DFT-LDA predicts that trigonal Sc2CuAl3 (space group P3m1, No. 156) (remark: doubtful: it includes the strain energy of another functional's geometry) has an E_f of -0.43 eV atom⁻¹.

RPA@r2SCAN predicts that trigonal NiPtO4 (space group P-3m1, No. 164) (1 + 1 superlattice) has an E_f of -0.52 eV atom⁻¹.

rMS-RPBEl predicts that monoclinic Pd2Pb2SeS (space group P2_1, No. 4) (4 + 4 superlattice) (remark: doubtful: it includes the strain energy of another functional's geometry) has an E_f of -0.28 eV atom⁻¹.

DFT-LDA gives orthorhombic CuInSeS (space group Pmm2, No. 25) (1 + 1 superlattice) an E_f of -0.52 eV atom⁻¹.

DFT-LDA predicts that rhombohedral Hf2Zr2CuZnGa2 (space group R-3m, No. 166) (2 + 2 superlattice) (remark: doubtful: it includes the strain energy of another functional's geometry) has an E_f of -0.33 eV atom⁻¹.

DFT (r2SCAN) predicts that MgAg2SnTe4 (space group P-42m) has an E_f of -0.38 eV atom⁻¹.

WC gives Co2Ag (space group I4/mmm) an E_f of 0.27 eV atom⁻¹.

DFT (r2SCAN) predicts that orthorhombic FeRuN4 (space group P2_12_12, No. 18) (2 + 2 superlattice) (remark: doubtful) has an E_f of 0.26 eV atom⁻¹.